Simulation summary

ZrHfO4 [Pc], La-Ti pair (La_Hf–Ti_Hf), polar orthorhombic phase, Hf and Zr in alternate (001) planes, charge 0, spin 1/2, about C1 symmetry, nucleus: Zr with 7 O at 2.03 to 2.29 Å, 2.26 Å from the atom with the most spin by r2SCAN on HSE06 geometries (remark: not checked against measurements; a lower, rearranged state exists) -> C_Q(⁹¹Zr) -30.9 MHz
single Nb adatom at a close-packed step on Nb(110) by RPBE (remark: the same calculation in r2SCAN+rVV10 missed its lab check on metal adatoms; the slab's magnetism may be an artefact) -> E_ad at the lower side of the step edge (isolated-atom reference, negative = stable) -6.012 eV
cubic Sc2O3 [Ia-3], Zr on Sc's site next to a vacancy of O, in its lowest form at each charge by r2SCAN (remark: not checked against measurements) -> lowest eigenvalue of the elastic dipole tensor in charge state -1, with the Fermi level at the VBM (positive for lattice expansion) 2.8 eV, P_2 (principal elastic dipole components ordered P_1 ≤ P_2 ≤ P_3, positive = expansive), q = -1, E_F = E_VBM 3.9 eV, P_max(q = -1, E_F = E_VBM), largest eigenvalue of the elastic dipole tensor (positive = expansion) 7.4 eV
the reaction Si3H8* → SiH3SiHSiH3* + H* on Si-terminated TiSi(210) (axes b < c < a) by rev-vdW-DF2 (remark: not checked against measurements; an adsorbate has partly split) -> reaction energy with each species adsorbed separately -0.42 eV
diamond-cubic Ge [Fd-3m], Al on Ge's site next to P on Ge's site, at the measured lattice, charge 0, C3v symmetry, local vibrational mode: the 3rd highest of 3, 2-fold degenerate by PBEsol -> harmonic mode frequency ω (64-site supercell, Brillouin zone sampled at one point) 329 cm-1
α-quartz SiO2(0001) with 9.7 geminal silanols per nm², after adding 2.8 HF per nm², one impact of a neutral 25 eV Ar atom, incident along the normal, on a line that passes 1.49 Å from H 2.4 Å above the top and 1.65 Å from O 1.6 Å above the top, slab at 0 K, depths below the host's highest atom, negative above it by r2SCAN molecular dynamics (remark: one trajectory, not a mean) -> instantaneous depth of the bombarding particle 38.4 fs into the trajectory -1.25 Å, instantaneous depth of the bombarding particle 39.9 fs into the trajectory -1.16 Å, instantaneous depth of the bombarding particle 81.2 fs into the trajectory -0.40 Å, instantaneous depth of the bombarding particle 158.7 fs into the trajectory -0.62 Å, instantaneous depth of the bombarding particle 250.9 fs into the trajectory -1.77 Å, instantaneous depth of the bombarding particle 304.8 fs into the trajectory -2.63 Å
clean Si(100)-p(2×2) buckled-dimer surface after addition of 1.7 HBr per nm², recoil ejection of SiBr from the surface, 1.18 nm² cell, 0 K, one simulation of a 18.89 eV kick along the outward normal to the whole SiBr unit, which is anchored by 3 Si-Si bonds and whose Si sits 2.08 Å below the top atom by r2SCAN molecular dynamics -> change in potential energy ΔU at t = 72.46 fs 8.19 eV, change in potential energy ΔU at t = 84.42 fs 8.91 eV, change in potential energy ΔU at t = 96.98 fs 9.47 eV, change in potential energy ΔU at t = 110.08 fs 9.80 eV, change in potential energy ΔU at t = 123.28 fs 9.89 eV
monolayer WS2, one impact of a neutral 15 eV Ar atom, normal incidence, aimed 0.1 Å from the highest atom (S), path passing 0.10 Å from S at the top and 1.73 Å from W 1.6 Å below the top, slab at 0 K, depth below the host's highest atom (negative above) by r2SCAN molecular dynamics (remark: one trajectory, not a mean) -> kinetic energy of the substrate at t = 1.3 fs 0.00 eV, kinetic energy of the substrate at t = 8.9 fs 0.00 eV, kinetic energy of the substrate at t = 16.7 fs 0.02 eV, kinetic energy of the substrate at t = 25.1 fs 0.84 eV, kinetic energy of the substrate at t = 29.4 fs 2.58 eV, kinetic energy of the substrate at t = 58.5 fs 5.57 eV
F-covered Cu(100) at a coverage of 1.0 F atoms/nm², starting from the clean surface, reaction 1/2 F2(g) → F(surface), 1.01 nm² slab cell by rev-vdW-DF2//r2SCAN+rVV10 (remark: r2SCAN+rVV10 missed its lab check) -> ΔE_r averaged over coverage from 0 to this value -2.97 eV
CaO [Fm-3m], stretched along [100], otherwise unconstrained by r2SCAN (remark: past the first instability in r2SCAN) -> lateral strain ε_lat parallel to [010] at 10% axial extension -1.6 %, lateral strain ε_lat parallel to [010] at 12.5% axial extension -2.0 %, lateral strain ε_lat parallel to [010] at 15% axial extension -2.2 %, lateral strain ε_lat parallel to [010] at 17.5% axial extension -2.5 %, lateral strain ε_lat parallel to [010] at 20% axial extension -2.7 %, lateral strain ε_lat parallel to [010] at 22.5% axial extension -2.9 %
an O vacancy with added 2 H near the interface of amorphous Al2O3 on monolayer WSe2, 1.7 Å into the amorphous Al2O3 from interface 1 by r2SCAN+rVV10 (remark: one site in one model; shallow levels aren't counted; includes a wider rearrangement of the stack) -> most stable charge state for E_F at the valence band maximum of monolayer WSe2 2 e, stable charge state with the Fermi level at the conduction band minimum of monolayer WSe2 0.00 e
zinc-blende InP [F-43m], In antisite on the P site, total spin moment of 1 μB in the -1 charge state and 0 μB in the -2 charge state by r2SCAN (remark: one charge would lose its carrier to a band; such barriers missed their lab check, and real ones can be far lower) -> classical electron capture barrier at charge -1 from the configuration coordinate diagram 0.08 eV, Marcus barrier for electron capture in charge state -1 0.08 eV, Marcus hole-capture barrier, q = -2 0.89 eV